Q: What does r2SCAN+U give for Co₂Ti₃V(PO₄)₆ [R3] (remark: the magnetic order is undecided)?
A: The net magnetic moment is 0.1 μB per atom.

Task: estimate the r2SCAN+U result for Y3GaO6 [P-1].
Answer: net magnetic moment 0.0 μB per atom

Task: estimate the r2SCAN+U result for Cu₃Mo₂O₉ [P1̄].
Answer: net magnetic moment 0.0 μB per atom

Q: What does r2SCAN+rVV10 give for NbSeF₂ [P1̄]?
A: The formation energy is -2.4 eV per atom.